First-principles data

According to OFR2, neutral Ti_{Mo} in trigonal MoTiCN (P-3m1) (32-atom simulation cell) has a mean density of states in a window of roughly ±0.4 eV centred on EF of 0.486 states/eV per atom.